First-principles data

intermetallic SrTl₃ (space group Pm-3m, cubic) / DFT (r2SCAN) / lattice constant a 4.944 Å / density 9.630 g/cm³ / mean distance to the nearest neighbour 3.496 Å / shortest distance between two atoms 3.496 Å
intermetallic SrPtAl₂ (space group R-3m, rhombohedral), (11-20) face, 10.8 Å thick film / MGGAC (remark: doubtful) / density of states within about 0.2 eV of the Fermi level 0.655 states/eV per atom
palladium nickel antimonide (Pd₃NiSb₈) (space group R-3, rhombohedral), neutral Sbᵢ, supercell of 24 atoms / hybrid DFT (HSE06) / density of states within about 0.4 eV of the Fermi level 0.322 states/eV per atom
yttrium iron cobalt silicide (Y₂FeCo₃Si₄) (space group P-4m2, tetragonal), neutral V_Si (next to 2 Co, 2 Fe and 1 Si), supercell of 40 atoms / DFT (r2SCAN) (remark: doubtful) / mean outward shift of the defect site's first shell of neighbours -0.176 Å / largest shift of a host atom 0.419 Å
intermetallic La₂Pd₄InAl (space group P-3m1, trigonal), (10-10) face, 11.7 Å thick film / hybrid DFT (HSE06) / calculated band gap 0.00 eV
Ga₂GeTe (space group I-42d, tetragonal), (110) face, 4.2 Å thick film / DFT-PBEsol / calculated smallest direct gap 1.154 eV
strontium iron rhodium arsenide (SrFeRhAs₂) (space group I-4m2, tetragonal) / DFT-PBEsol / density of states within about 0.4 eV of the Fermi level 0.549 states/eV per atom
ZnTe (space group F-43m), Sn substituting for Zn, 1 in 16 / DFT-PBEsol (remark: doubtful) / substitution energy 1.58 eV
Y2Rh3GaGe4 (space group P-4m2) / DFT (r2SCAN) / lattice constant a 4.156 Å / lattice constant c 10.32 Å
strontium nickel hydride (SrNiH₆) (space group R-3m, rhombohedral), (11-20) face, 7.0 Å thick film / hybrid DFT (HSE06) / calculated band gap 2.91 eV
LaOAt, S_O in a sheet, 1 in every 8 substituted / hybrid DFT (HSE06) / calculated widest gap near the Fermi level 4.138 eV / calculated gap between filled and empty levels 4.138 eV
V2Te3, Bi substituting for Te (site 1 of 3) in a sheet, 8.33% Bi / hybrid DFT (HSE06) (remark: doubtful) / work function 4.65 eV
FeNiAs (space group P31m), neutral H interstitial, 27-atom cell, from the pure elements / DFT-PBEsol (remark: not the ground state) / formation energy 0.61 eV
lanthanum silver fluoride (La₂AgF₈) (space group C2/m, monoclinic), (010) face, 16.9 Å thick film / r2SCAN+SOC / density of states within about 0.2 eV of the Fermi level 0.439 states/eV per atom
RbSrCl2Br (space group P4/mbm), (100) surface, 7.6 Å film / WC / ionization potential 6.54 eV
titanium tantalum carbide (Ti₂Ta₂C₃) (space group C2/m, monoclinic) / hybrid DFT (HSE06) / calculated band gap 0.00 eV
intermetallic Pt₃Cu₂In (space group C2/m, monoclinic) / DFT (r2SCAN) / density of states within about 0.4 eV of the Fermi level 0.372 states/eV per atom
barium tin oxide (BaSn₂O₃) (space group Pca2₁, orthorhombic) / r2SCAN0 / calculated widest gap near the Fermi level 2.884 eV / calculated gap between filled and empty levels 2.884 eV
Li2Ga2SeS3 (space group C2) / DFT-PBEsol / formation energy -1.00 eV per atom
Fe3Ni (space group R-3m), (0001) surface, 5.7 Å film / PET-OMat-S (machine-learned potential) / surface energy 2.50 J/m²
hafnium zirconium niobium nitride (HfZr₃NbN₅) (space group I4mm, tetragonal), neutral Nb_Hf, supercell of 50 atoms / r2SCAN+SOC (remark: doubtful: the cells may differ in a second way, such as a distortion that only some of them made, so their differences needn't come from the stated change) / density of states within about 0.4 eV of the Fermi level 0.320 states/eV per atom
intermetallic MgSc₄Ag₅ (space group P4/mmm, tetragonal), Zr_Sc (site 2 of 2), 1 in every 16 substituted / DFT (r2SCAN) / density of states within about 0.4 eV of the Fermi level 0.779 states/eV per atom
intermetallic TaRh₈ (space group I4/mmm, tetragonal) / PET-OMat-S (machine-learned potential) / elastic constant C44 165.8 GPa / Poisson's ratio (Hill average) 0.277 / longitudinal speed of sound in a polycrystal 5.650 km/s / transverse speed of sound in a polycrystal 3.140 km/s / elastic Debye temperature 427.7 K
Au4Hf2ZrSn4 (space group I-42m) / DD-PBE0 / calculated widest gap near the Fermi level 0.550 eV / calculated gap between filled and empty levels 0.550 eV